Calculated properties

Task: estimate the PET-MAD-S 1.6 (machine-learned potential) result for ordered Hf$_{0.2}$Zr$_{0.4}$Ti$_{0.4}$N [#139] (remark: without LO-TO splitting).
Answer: highest phonon wavenumber at q = 0 (without LO–TO splitting) 592 cm-1

Q: What does PET-OMat-S (machine-learned potential) give for Ti$_2$HfCN$_2$ [#44] (remark: without LO-TO splitting)?
A: The highest phonon wavenumber at q = 0 (without LO–TO splitting) is 656 cm-1.